DFT results

r²SCAN, with a whole hole gives VCr2AlC2 [P63/mmc] (element: C, hole: whole) (remark: may be 1 to 2 eV off in a magnet with no gap) a first inflection point of the C K-edge with a full core hole of 283.1 eV, an energy of the first absorption maximum at the carbon K edge in the full-core-hole (FCH) approximation of 285.1 eV and a position of the carbon K-edge absorption maximum in the full core-hole (FCH) approximation of 285.1 eV.
r²SCAN, with a whole hole predicts that Cr<sub>3</sub>AlC<sub>2</sub> [P6<sub>3</sub>/mmc] (element: C, hole: whole) (remark: may be 1 to 2 eV off in a magnet with no gap) has a first inflection point of the C K-edge with a full core hole of 282.2 eV, an energy of the first absorption maximum at the carbon K edge in the full-core-hole (FCH) approximation of 285.3 eV and a position of the carbon K-edge absorption maximum in the full core-hole (FCH) approximation of 285.3 eV.
r²SCAN, with a whole hole gives LaYCo<sub>2</sub>C<sub>2</sub> [P-4m2] (element: C, hole: whole) (remark: may be 1 to 2 eV off in a magnet with no gap) a first inflection point of the C K-edge with a full core hole of 282.2 eV, an energy of the first absorption maximum at the carbon K edge in the full-core-hole (FCH) approximation of 283.0 eV and a position of the carbon K-edge absorption maximum in the full core-hole (FCH) approximation of 287.5 eV.